DFT results

Compound, Symmetry, System, Functional, Remark, Result
originally pristine β-phase Si3N4(10-10) surface that has adsorbed 3.0 HF per square nanometer, -, 1.32 nm² surface cell, RPBE//r2SCAN+rVV10, "a rebuilt layer, which a real surface needn't reach", "ΔV_vac relative to the unmodified surface, referenced to the bulk-like potential in the slab interior -0.24 eV"
wurtzite AlN doped with 25% Sb on the cation sites, -, "fully relaxed, single Al36Sb12N48 SQS", r2SCAN+rVV10, -, √(C33^D/ρ) 8.15 km s⁻¹
"Zr(NMe2)4 adsorbed on Ge(100)-(2×1), with one Cl on each dimer atom", -, "coverage 0.78 per nm², reacted: ZrC8H24N4Cl (with Cl from the surface, on Ge)", RPBE-D3//r2SCAN+rVV10, not checked against measurements; other products may be lower, "adsorption energy with surface reaction, referenced to the gas-phase molecule (exothermic negative) -0.97 eV"
P21/c monoclinic phase of HfO2 with Mg dopants at 3.12% of cation sites and charge-neutralizing O vacancies at 1.56% of sites, -, "+3% biaxial strain relative to the polar phase's (111) plane, lowest-energy orientation for this phase, one Hf31MgO63 SQS cell", DFT (r2SCAN), not checked against measurements, energy above the polar Pca2_1 film -54.5 meV per formula unit
OSG (SiCOH) with two methyl groups per three Si atoms (modeled as Si27C18O45H54), -, one H2 molecule, transition-state theory on PBE0-D3(BJ) on r2SCAN+rVV10 geometries, "not checked against measurements; the glass is a bond-switching model; uncertain by an order of magnitude or more; a real film may be far more permeable; in some cells the top is approximate, as no saddle converged", common logarithm of the infinite-dilution permeability in mol m⁻¹ s⁻¹ Pa⁻¹ at T = 25 °C (median of 5 supercells) -14.0; common logarithm of the infinite-dilution permeability in mol m⁻¹ s⁻¹ Pa⁻¹ at T = 200 °C (median of 5 supercells) -13.4; common logarithm of the infinite-dilution permeability in mol m⁻¹ s⁻¹ Pa⁻¹ at T = 400 °C (median of 5 supercells) -13.1
clean Rh(111) surface, -, "surface Rh atom (bonded to H and 9 Rh; level with the adsorbate-free surface's top heavy atom) beside reacted Ta(NMe2)5 (split into C8H24N4Ta (on Rh) and C2H6N (on Rh)), surface concentration Γ = 1.01 nm⁻²", r2SCAN on r2SCAN+rVV10 geometries, other products may be lower, "Bader effective charge of rhodium in the ground state -0.03 e; Bader atomic charge q(Rh) in the core-hole final state, hole charge counted -0.14 e"
non-crystalline La2O3 layer over a non-crystalline HfO2 underlayer, -, O atom (bonded to 3 Hf at 2.04 to 2.21 Å; 5.4 Å into the amorphous HfO2 from the interface) in a stack, HSE06 ΔSCF, atoms' shifts narrowly missed their lab check; one small model of the interface; includes this model's interface dipole, O 1s BE shift (reference: mean peak position inside the amorphous La2O3 film) 1.14 eV
adsorbate-free Si(001)-2×1 with SB steps in the rebonded configuration, -, "reaction NH3(g) → NH2* + H* (dissociative adsorption) at two neighbouring rebonded atoms at a step's foot (bare Si and bare Si), 4.73 nm² surface cell", rev-vdW-DF2//r2SCAN+rVV10, "not checked against measurements; other bonds change too; the steps were kept buckled, though a level form with spins is lower in some methods", "adsorption energy before reaction, E(adsorbed) − E(separated) -1.50 eV; energy of reaction, from isolated reactants to product -2.26 eV"
wurtzite AlN with Mg on 8.33% of the cation sites and Si on 8.33% of the cation sites, -, "stress-free, one quasi-random Al40Mg4Si4N48 cell", r2SCAN+rVV10, -, effective coordination number around N 3.8; mean N bond length 1.880 Å
fluorinated β-phase Ga2O3(010) with 11.6 F per square nanometre, -, "reaction GaBr2* + F* → Ga vacancy + GaFBr2(g) at a top Ga atom (originally bonded to 3 F and 2 O), 1.37 nm² surface cell", HSE06-D3(BJ)//r2SCAN+rVV10, "not checked against measurements; a state may be metastable; the surface is metastable, as it has a lower form", etch product desorption energy 4.13 eV
loss of H⁺ from gas-phase SiHI2⁺ leaving neutral SiI2, -, -, ωB97M-V//ωB97X-D3(BJ), not checked against measurements, dissociation energy D_0 8.12 eV
anti-post-perovskite NPV3, -, "monocrystalline with (010) top facet, current flow in the plane of that facet and normal to [100], zero surface specularity", r2SCAN + a Boltzmann size-effect model, not checked against measurements; its bulk resistivity comes from a calculation that missed its lab check; the mean free path is too short for Boltzmann transport to be reliable, "ρ(295 K) of a square wire, w = h = 5 nm 65.9 micro-ohm cm; ρ(295 K) of a square wire, w = h = 10 nm 58.5 micro-ohm cm; ρ(295 K) of a square wire, w = h = 20 nm 55.0 micro-ohm cm"
AlNi, Pm-3m, "Br_i migration, exposed to Br2 at 1 bar, extrapolated from infinite dilution, ignoring compound formation", r2SCAN + harmonic transition-state theory, "not checked against measurements; the small cell strains the interstitial, raising its energy; the small cell strains the saddle, raising its energy", log₁₀[Φ/(atoms m⁻¹ s⁻¹)] at 100 °C -93.7; log₁₀[Φ/(atoms m⁻¹ s⁻¹)] at 400 °C -44.2; log₁₀[Φ/(atoms m⁻¹ s⁻¹)] at 800 °C -21.1
the gas-phase dissociation BEtCl⁺ → BEt⁺ (rearranged) + Cl, -, -, ωB97M-V//ωB97X-D3(BJ), not checked against measurements, dissociation energy D_0 6.12 eV
sublimation 1/2 Zn2(C6H12NS2)4(s) → ZnC12H24N2S4(g) (C6H12NS2 has SMILES CCN(C(=S)[S-])C(C)C), -, "molecular solid crystallizing in P21/c, primitive cell containing 2 formula units", rev-vdW-DF2, "this method missed its lab check on differences between like compounds; probably too high, as the crystal has no thermal expansion or disorder", "ΔS_sub(298 K, 1 bar) 264 J/(mol K)"
the reaction SiCl3CH2CHCH2* → SiCl2CH2CHCH2* + Cl* on Co/Si-terminated CoSi(100), -, -, rev-vdW-DF2, DFT didn't follow the whole path, "length of the breaking Si-Cl bond in the transition state 2.19 Å; abs(ν_imag) at the TS, rigid slab 88 cm^-1; q_ads(TS), net Bader charge -0.38 e; ZPE difference between transition state and initial state -0.02 eV"